Computed values

Pt (Fm-3m), free-standing 0.68 nm thick (111) film, 3 atomic layers, with 7.5 F atoms/nm² adsorbed in an ordered layer on the top face | RPBE on rescaled PBEsol geometries (remark: this method missed its lab check on elements' work functions) | work function Φ averaged over both faces 6.21 eV
amorphous oxide with a metal composition of In:Ga:Zn = 2:3:1, O atom (bonded to 1 In and 2 Ga; 2.70 Å from the defect) at an O vacancy with one H 2.0 Å away (charge -1; as H on metal; the missing O was bonded to 1 In and 2 Ga; the metals nearest to the vacant site are In at 1.5 Å, Ga at 2.0 Å, Ga at 2.6 Å, Zn at 3.3 Å and Ga at 3.4 Å) | LAK on r²SCAN geometries (remark: such values missed their lab check; a learned potential made the glass; it may ionize in a larger cell; metals trap two of the electrons, and in HSE06 such forms are almost never as stable as charge +1; the sign means little, as η is near 1) | ¹⁷O quadrupole coupling C_Q (eQV_zz/h) 2.95 MHz
W2N (I41/amd), free-standing 0.21 nm thick (100) film, 1 atomic layer | PBEsol on rescaled r²SCAN geometries (remark: not checked against measurements) | E − E_bulk per atom at 0 K 2.038 eV/atom | effective surface energy γ_eff at 0 K (excess energy per nominal area) 2.93 J m-2
amorphous InGaZnO4 of low density (4.75 g/cm³), O atom (bonded to 2 In, 1 Ga and 1 Zn; 3.10 Å from the defect) at an O vacancy with one H 4.1 Å away (charge +1; as H on metal; the missing O was bonded to 2 Ga and 1 Zn; the metals nearest to the vacant site are Zn at 2.0 Å, Ga at 2.5 Å, Ga at 3.3 Å, In at 3.6 Å and In at 3.7 Å) | LAK on r²SCAN geometries (remark: such values missed their lab check; a learned potential made the glass; includes a lasting rearrangement of the glass; the sign means little, as η is near 1) | ¹⁷O quadrupole coupling C_Q (eQV_zz/h) 3.04 MHz
a shorted capacitor of polar (Pca21) Hf0.5Zr0.5O2 (001) between O-ended RuO2(100) electrodes, 8 cation planes thick, ordered alloy, rutile RuO2 strained to fit the film, abrupt single-domain model, polarization counted from cubic fluorite, with 1/2 H added for each outermost cation at its top interface | r²SCAN+rVV10 (remark: not checked against measurements; an electrode reconstructed; an energy is sensitive to spin) | up-polarity energy with respect to down polarity 0.35 J m-2
hydroxylated monoclinic HfO2(-111), with 2.3 terminal OH and 2.3 bridging OH per nm², reaction O-ZrCl3* + H2O → O-ZrCl2(OH)* + HCl (co-reactant's ligand exchange; following O-H* + ZrCl4 → O-ZrCl3* + HCl; the grafted Zr is bonded to two O and one OH of the surface), 1.31 nm² cell | rev-vdW-DF2//r²SCAN+rVV10 (remark: r2SCAN+rVV10 missed its lab check on barriers; a higher saddle may lie on the way; the barrier may be largely the molecule's release from another site) | activation energy from the adsorbed state 1.52 eV | energy of the transition state with respect to the infinitely separated reactants 0.19 eV | E_a,rev (from adsorbed products) 0.37 eV | overall energy barrier including desorption (largest rise from any state to a subsequent one) 1.66 eV
hydroxylated α-Al2O3(0001), with 15.3 bridging OH per nm², reaction CoCp(CO)2 → Co(C5H5)(CO)* + CO (neutral ligand's displacement), 1.37 nm² cell | HSE06-D3(BJ)//r²SCAN+rVV10 (remark: not checked against measurements; a spin crossing wasn't calculated; a structure isn't fully relaxed; its electronic state is in doubt) | activation energy from the adsorbed state 1.47 eV | TS energy vs. separated reactants 0.60 eV | activation energy of the reverse reaction starting from the adsorbed products 0.04 eV
amorphous GaZnO_x (Ga/Zn = 1/5), O atom (bonded to 1 Ga and 3 Zn; 2.99 Å from the defect) at interstitial H (charge -1; as H on metal; nearest metals Zn at 1.6 Å, Zn at 1.8 Å, Zn at 3.1 Å, Zn at 3.2 Å and Ga at 3.3 Å) | LAK on r²SCAN geometries (remark: such values missed their lab check; a learned potential made the glass; usually not the lowest form at this charge) | ¹⁷O quadrupole coupling C_Q (eQV_zz/h) 2.43 MHz
a bilayer of α-In2Se3-type Al2Se3 (fourfold side down) sliding from AbBcA BcCaB to AbBcA CaAbC stacking, sites lettered from the bottom, anions in capitals | optB86b-vdW (remark: not checked against measurements; rough, as the gap is nearly or fully closed; sensitive to the choice of valence shells; a change to the β form may be easier than sliding) | sliding barrier (out of AbBcA BcCaB stacking) 18.04 meV per unit cell | sliding barrier per area (out of AbBcA BcCaB stacking) 1.472 meV/Å² | sliding barrier (out of AbBcA CaAbC stacking) 11.76 meV per unit cell
hydroxylated monoclinic ZrO2 (-111) facet with 4.5 μ-OH groups per nm², F atom (bonded to C, and to Zr of the surface) of intact adsorbed CHF3, 0.75 nm⁻² coverage | HSE06 ΔSCF on r²SCAN+rVV10 geometries (remark: its lab check passed, but had no case like this) | F 1s binding energy (referenced to the vacuum level of the adsorbate-free surface, calibrated to one measured line) 693.30 eV
Ir at the Σ17 (530)[001] symmetric tilt grain boundary in bcc Mo, substituting for Mo 2.6 Å from the boundary plane, one solute atom per 0.87 nm² | r2SCAN (remark: this method missed its lab check) | segregation energy ΔE_seg from a bulk Mo substitutional site (negative if bound) -0.49 eV
host Si-O bond close to the interface of an amorphous Al2O3 film on amorphous SiO2, 0.4 Å into the amorphous Al2O3 from interface 1, total charge 0, reaction: Si-O + HF → Si-F + H-O | r2SCAN (remark: one path at one site in one model; an end point may not be fully relaxed; only H's modes are counted, with one too many at the saddle; not checked against measurements) | zero-point energy of the transition state minus that of the reactant state, with hydrogen 0.025 eV | zero-point energy correction to the forward activation energy, with deuterium 0.018 eV | ΔE_ZPE,rev (H) 0.006 eV | zero-point energy correction to the reverse barrier for deuterium 0.004 eV | zero-point energy contribution to ΔE of reaction, with hydrogen 0.019 eV | reaction-energy shift from zero-point motion for ²H 0.013 eV
amorphous InZnO_x (In/Zn = 2/1), O atom (bonded to 3 In and 1 Zn at 2.07 to 2.37 Å), pristine, quenched model 8 | HSE06 on r²SCAN geometries (remark: such values missed their lab check; a learned potential made the glass) | ¹⁷O quadrupole coupling C_Q (eQV_zz/h) -2.86 MHz
AlN, defect pair of Zr at the Al position and H at an interstitial site, charge -1, spin 1/2, about Cs symmetry, nucleus: H with 2 Al at 1.77 to 1.78 Å and 1 Zr at 1.85 Å, part of the defect, 1.85 Å from the atom with the most spin | DD-PBE0 on HSE06 geometries | isotropic ¹H HFCC a_iso -19.1 MHz | ¹H dipolar hyperfine coupling T (A∥ = a_iso + 2T) -5.68 MHz | Voronoi spin population of the atom 0.069 electrons
α-quartz SiO2 (P3221), Cd on Si's site, charge -1, spin 1/2, about C1 symmetry, nucleus: Cd with 4 O at 2.03 to 2.40 Å, part of the defect, 2.4 Å from the atom with the most spin | PBEsol on HSE06 geometries (remark: the isotropic part lacks core polarization) | ¹¹¹Cd isotropic hyperfine coupling constant 76.9 MHz | axial hyperfine parameter b of ¹¹¹Cd (defined by A∥ = a + 2b) 7.49 MHz
layered hexagonal Al0.75Sc0.25N alloyed with Ca and Hf (4.17% and 4.17% of the cation sublattice, respectively), flat layers imposed, relaxed lattice parameters and positions (zero stress), one Al32Sc12Hf2Ca2N48 SQS, no configurational averaging | r²SCAN+rVV10 (remark: the same calculation in HSE06 missed its lab check) | calculated band-gap energy (counting any defect levels) 2.06 eV
bare MgO(100), surface Mg atom (bonded to 5 O, and to F of the adsorbate; 2.2 Å below the adsorbate-free surface's top heavy atom; one of 2 alike) beside reacted hexafluorobutadiene (split into C4F5 (on Mg and O) and F (on Mg)), coverage 0.71 per nm² | r²SCAN+rVV10 (remark: other products may be lower) | length of the shortest magnesium–oxygen bond 2.06 Å | longest Mg–O bond length 2.09 Å | Mg–F bond length to the adsorbate 2.12 Å
SiO2 on Si3N4, O vacancy (charge +2; 5.1 Å into the amorphous SiO2 from the interface; nearest its centre are O at 2.2 Å, O at 2.4 Å and Si at 2.5 Å) in a stack | PBEsol on HSE06 geometries (remark: atoms' shifts narrowly missed their lab check; one small model of the interface) | initial-state contribution to the defect-induced O 1s binding-energy shift of an atom 2.2 Å from the defect's center 1.91 eV | initial-state contribution to the defect-induced O 1s binding-energy shift of an atom 2.4 Å from the defect's center 1.26 eV | initial-state contribution to the defect-induced Si 2p binding-energy shift of an atom 2.5 Å from the defect's center 2.41 eV | initial-state contribution to the defect-induced O 1s binding-energy shift of an atom 2.7 Å from the defect's center 2.05 eV | initial-state contribution to the defect-induced O 1s binding-energy shift of an atom 2.8 Å from the defect's center 1.12 eV | initial-state contribution to the defect-induced Si 2p binding-energy shift of an atom 2.8 Å from the defect's center 1.14 eV
antipolar o-HfO2 (Pbca) with 12.5% Sc cation substitution compensated by 3.12% vacancies on the O sublattice, in-plane lattice fixed to the polar phase's (001) plane at -2% biaxial strain, most stable orientation of this phase, one Hf28Sc4O62 special quasirandom structure | r²SCAN+rVV10 | Q_Bader(Sc), mean 2.13 e | Q_Bader(Hf), mean 2.72 e | Q_Bader(O), mean -1.36 e
MoSi2 (I4/mmm), cleavage through a sheet of Re on Mo sites in the (001) plane, C11b structure, 2.44 Re per nm² or 1 per 4 primitive cells of the plane, neutral cell, cut between atomic planes 1.33 Å apart, with Si outermost on both sides | r2SCAN | energy per unit area to pull the two half-crystals rigidly apart by 2.2 Å 4.632 J m-2 | decohesion energy for complete rigid separation 4.971 J m-2
amorphous InZnO_x (In/Zn = 5/1), O atom (bonded to 3 In and 1 Zn at 2.04 to 2.45 Å), pristine, quenched model 4 | HSE06 on r²SCAN geometries (remark: such values missed their lab check; a learned potential made the glass) | ¹⁷O quadrupole coupling C_Q (eQV_zz/h) 4.62 MHz
Cu (Fm-3m), ordered alloy formed by replacing 1 out of every 16 Cu atoms with Al, Cu15Al, no net charge, symmetry Im-3m, stretched along [110], other stresses zero | RPBE (remark: not checked against measurements; earlier instabilities weren't tested) | ideal tensile strength (first maximum of the true stress) 4.27 GPa | ε_eng at peak tensile stress 7.5 % | change in ideal tensile strength relative to the pure host -3.6 %
cubic NiSi2 (Fm-3m), Ru interstitial migration | PBEsol on r²SCAN geometries (remark: not checked against measurements) | barrier to long-range 3D migration 3.69 eV | highest saddle-point energy along the Ru diffusion path relative to bulk Ru 3.83 eV
tetragonal SrTiO3 (I4/mcm), Tc on Ti's site, charge +2, spin 1/2, about C1 symmetry, nucleus: Ti with 6 O at 1.89 to 2.01 Å, 3.94 Å from the atom with the most spin | HSE06 (remark: hardly checked against measurements for such a metal; some of the distortion may be the host's own) | principal value of A(⁴⁷Ti) with the smallest magnitude 0.79 MHz | ⁴⁷Ti hyperfine matrix eigenvalue with the second-largest absolute value 0.81 MHz | largest-magnitude principal value of the ⁴⁷Ti hyperfine tensor 1.00 MHz | core contribution to A_iso(⁴⁷Ti) 0.16 MHz
γ-InSe:Cl (R3m) with 3.12% of Se replaced by Cl (5.3 × 10^20 cm^-3), bulk layered crystal, neutral periodic doping, site neighboring 3 In on the upper (+z) half of its layer, lattice not relaxed after doping (undoped r2SCAN+rVV10), without SOC | r²SCAN on r²SCAN+rVV10 geometries (remark: the same calculation in HSE06 missed its lab check) | calculated change in E_g with doping (host-like valence edge to host-like conduction edge) -0.028 eV
near-interface Ge dangling bond with three O back-bonds at GeO2/Ge(001), 3.7 Å into the amorphous GeO2 from interface 2, total charge 0, reaction: Ge• + HF → Ge-F + H | r²SCAN+rVV10 + transition-state theory with a kT/h prefactor (remark: one path at one site in one model; not checked against measurements) | log10(k_forward [s⁻¹]), ZPE included, at 125 °C -5.6 | log10(k_forward [s⁻¹]), ZPE included, at 400 °C 2.2 | base-10 logarithm of the reverse rate constant (s⁻¹) including zero-point energy at 125 °C 7.8 | base-10 logarithm of the reverse rate constant (s⁻¹) including zero-point energy at 400 °C 10.1
InGaZnO4 (R3m) with P on 11.1% of the In sites (1.4×10²¹ cm⁻³), crystal with Ga and Zn in separate layers, periodic array of neutral dopants, at the undoped r2SCAN lattice, site symmetry m, no spin-orbit coupling | TASK on r²SCAN geometries (remark: not checked against measurements; another form is close in energy, and other methods may prefer it) | VBM shift upon doping, with host-core alignment 0.050 eV | spectral weight retained by the valence band edge 74 % | P character of the VBM 0.2 %
product complex of the gas-phase protolysis ScCp2Cl + HI → ScCp2I + HCl, spin multiplicity 1 | ωB97M-V//ωB97X-D3(BJ) (remark: not checked against measurements) | enthalpy change from the free reactants at 298 K -36.9 kJ mol⁻¹
Al0.25Ga0.75N grown pseudomorphically on GaN(0001), Al atom (bonded to 4 N at 1.87 to 1.91 Å; 2.3 Å from the defect's centre; 0.9 Å into the Al0.25Ga0.75N from the interface at the N face (000-1) of GaN) at interstitial H (charge +1; 2.3 Å into the Al0.25Ga0.75N from the interface at the N face (000-1) of GaN) in a stack | r²SCAN ΔSCF on HSE06 geometries (remark: atoms' shifts narrowly missed their lab check; one small model of the interface; the alloy is an ordered stand-in; the frozen core made Al's shifts 12% off in test molecules) | Al 2p chemical shift relative to the same atom in the absence of the defect 0.37 eV
Ge(100)-(2×1) passivated with one H per dimer atom (two per dimer), etch step I(g) → I (on its neighbour Ge), with the surface's Ge-Ge (the named bond) parted, and Ge-H formed (the first reaction of I• near the Ge-Ge dimer bond of (*Ge)2(*GeH)GeI), surface unit cell of 1.28 nm² | RPBE//r²SCAN+rVV10 (remark: r2SCAN+rVV10 missed its lab check on barriers; a barrierless path may exist; another bond may react more easily; its electronic state is in doubt; semilocal DFT tends to lower or remove radicals' barriers) | backward reaction barrier 0.51 eV
amorphous InZnO_x (In/Zn = 1/2), Zn atom (bonded to 4 O; 2.97 Å from the defect) at interstitial H (charge +1; as a hydroxyl; nearest metals Zn at 2.4 Å, Zn at 2.5 Å, In at 2.7 Å, In at 2.7 Å and Zn at 3.0 Å) | r2SCAN (remark: not checked against measurements; a learned potential made the glass; without the cell's charged background, about 0.2 eV higher per unit of positive charge; with the core hole its sign may differ) | Zn 1s binding energy shift without final-state effects, relative to the Zn average in the defect-free film 0.19 eV | initial-state chemical shift of the Zn 1s XPS binding energy from the same atom's defect-free value -0.10 eV
AlInSSe2 in a single α-In2Se3-type layer with bottom-up stacking Se, Al, S, In, Se, polar form = fourfold metal below, reversed form = fourfold metal above, evaluated at the polar form's lattice | PBEsol (remark: not checked against measurements) | calculated band-gap energy 1.44 eV